Simulation summary

Q: What does RPBE//rev-vdW-DF2 give for the dissociation step H2(a) → 2 H(a) over Ir(111) with an adlayer of 7.8 CO per nm² (cell cross-section 1.03 nm^2) (remark: DFT didn't follow the whole path; the clean surface's value is doubtful)?
A: The ΔE_TS relative to the clean surface (gas-phase reference for both) is 0.27 eV.

Task: estimate the RPBE//rev-vdW-DF2 result for HCOOH* → CHOH* + O* on EtCp-precovered Rh(211) (1.7 EtCp/nm²) (cell cross-section 1.78 nm^2) (remark: the clean surface's cell may differ in width).
Answer: ΔE_TS relative to the clean surface (gas-phase reference for both) 0.09 eV